Measurements on SiC (P63mc) find a band gap of 3.3 eV (4H, indirect). We ran GGA-PBEsol on 4H-SiC and found that its calculated band gap is 2.1 eV.